First-principles data

| formula | space group | theory | remark | heat of formation [eV per atom] | expt. |
|---|---|---|---|---|---|
| kesterite Ag₂ZnSnTe₄ | - | LDA | - | -0.15 | - |
| Ta₆AlSi | Pm3̄ | HSE06 | doubtful: it includes the strain energy of another functional's geometry | -0.24 | - |
| Ba2Ca2Au4As3P | Cm | vdW-DF-C09 | doubtful: it includes the strain energy of another functional's geometry | -0.92 | - |
| Sr2ZnCd3Ga2Si2 | C2 | r2SCAN | - | -0.36 | - |
| CaPtF | R3̄m | r2SCAN | - | -2.38 | - |
| BaBS₃ | P1 | mBEEF | doubtful: it includes the strain energy of another functional's geometry | -1.28 | - |
| ordered Zr₀.₂₅Ti₀.₇₅S₁.₇₅Se₀.₂₅ | P3m1 | rVV10 | - | -1.45 | - |
| La2Ir | Pnnm | r2SCAN | - | -0.68 | - |
| Cu₂ZnIn₂S₅ | Cm | PBEsol | - | -0.57 | - |
| Y₂SeO₅ | Aem2 | SevenNet-l3i5+D3(BJ) (machine-learned potential) | - | -2.61 | - |
| ordered In₁.₅Ga₀.₅NAs | Cm | r2SCAN | - | -0.15 | - |
| TaS₂IBr | P1̄ | r2SCAN+D3(BJ)-ATM | - | -0.99 | - |
| NbHfS₄ | P6̄m2 | rVV10 | - | -1.30 | - |
| B₇P₂As₃Sb₂ | R3m | PBEsol | - | 0.06 | - |
| Hf4Mo | I4/m | r2SCAN | - | -0.01 | - |
| HfZr₂CN₂ | I4mm | PET-OMAD-S (machine-learned potential) | - | -1.67 | - |
| SrPt₂ZnCd | I4̄m2 | PET-OMAD-S (machine-learned potential) | - | -0.54 | - |
| TaSn2S2Se4 | P3m1 | HSE06 | doubtful: it includes the strain energy of another functional's geometry | -0.51 | - |
| CaAuNiGe₂ | I4̄m2 | PBEsol | - | -0.47 | - |
| ZrTi₅C₆ | P3̄m1 | HSE06 | doubtful: it includes the strain energy of another functional's geometry | -0.98 | - |
| Ta₅Rh | P4/mmm | PBEsol | - | -0.19 | - |
| CrRu2Si | R-3m | HSE06 | - | -0.64 | - |
| W₂HfSi₂C₅ | P3m1 | rSCAN | doubtful: it includes the strain energy of another functional's geometry | 0.19 | - |
| nickel monosilicide | P4/nmm | LDA | - | -0.55 | NiSi (Pnma): formation enthalpy -89.6 kJ/mol (298 K) |